## amorphous HfO2 film surface with an areal OH density of 6.7/nm², reaction Hf(NMe2)4 → HfC8H24N4(H)* (in which the surface's O-H bond parts, with what it took from the surface in brackets; Hf(NMe2)4 = tetrakis(dimethylamido)hafnium) at a full inhibitor layer of imidazole (bound by imidazole + OH* → C3H3N2* + H2O; 3.3 per nm²), 1.19 nm² cell, gas at 10 Pa
transition-state theory on HSE06-D3(BJ)//r2SCAN+rVV10 results
remark: not checked against measurements; from a constrained structure, not a true saddle; one patch of a glass that a learned potential made; the product can fall back, so it assumes a further step that takes 1 s; the true top may be higher; with estimated vibrations
log10 of the net rate per site in s⁻¹, ignoring competing reactions (150 °C): 0.3
log10 of the net rate per site in s⁻¹, ignoring competing reactions (250 °C): -3.6
log10 of the net rate per site in s⁻¹, ignoring competing reactions (350 °C): -6.3

## amorphous SiO2 with 4.1 OH per nm², reaction O-[C3H9Si]* + TiBr4 → O-TiBr3* + [C3H9Si]Br at a full inhibitor layer of (dimethylamino)trimethylsilane (bound by SiMe3(NMe2) + H* → SiC3H9* + C2H7N; 2.8 per nm²), less one molecule per cell,, 1.45 nm² cell
r2SCAN+rVV10 results
remark: one patch of a glass that a learned potential made; the slab has a lower form
Bader charge of the reacting O atom at the transition state: -1.55 e
Bader charge of the reacting Si atom at the transition state: 2.82 e
Bader charge of the reacting Ti atom at the transition state: 2.04 e
Bader charge of the reacting Br atom at the transition state: -0.54 e

## bare TiN(100), reaction [C3H3N2]* + Ru(tmm)(CO)3 → [C3H3N2]Ru(tmm)(CO)2* + CO (Ru(tmm)(CO)3 = tricarbonyl(trimethylenemethane)ruthenium) at a full inhibitor layer of imidazole (bound by imidazole → C3H3N2* + ½ H2; 3.9 per nm²), less one molecule per cell,, 1.78 nm² cell
r2SCAN+rVV10 results
remark: not checked against measurements; an unconfirmed saddle
transition-state energy (relative to the separated reactants): 0.03 eV
activation barrier (from the adsorbed state): 1.32 eV

## bare Ru(0001), reaction Ru(tmm)(CO)3 → C7H5O3Ru* + H* (by C-H scission; Ru(tmm)(CO)3 = tricarbonyl(trimethylenemethane)ruthenium) at a full inhibitor layer of (dimethylamino)dimethyl(octyl)silane (bound by SiMe2(nOct)(NMe2) → SiC12H28N* + ½ H2; 1.9 per nm²), 1.57 nm² cell
r2SCAN+rVV10 results
remark: not checked against measurements; an unconfirmed saddle
transition-state energy (relative to the separated reactants): -0.11 eV
activation barrier (from the adsorbed state): 0.89 eV
shift of the transition-state energy by the inhibitor (inhibited less uninhibited surface, each at its best site): 3.52 eV